DFT results

Calculations on Cs2Rb2HFBr2 [P2/m, No. 10] with hybrid DFT (HSE06) (remark: doubtful: it includes the strain energy of another functional's geometry) yield an energy of mixing from Rb4HFBr2 and Cs4HFBr2 in the P2/m structure of 11.79 meV/atom.